First-principles data

When a (010) slab of orthorhombic Sc5PS4 [Immm] (10.3 Å film) is calculated with HSE06 hybrid DFT, the work function is 2.6 eV.